DFT results

At the DSH level, B3 BeS (+1.5% biaxial strain in the (110) plane, other dimensions held) shows a theoretical bandgap of 4.63 eV. In the lab, unstrained BeS (F-43m) shows a band gap of 5.5 eV.
At the PBEsol level, tetragonal NbTiSi₂As₂ (space group #99) shows an E_f of -0.71 eV per atom.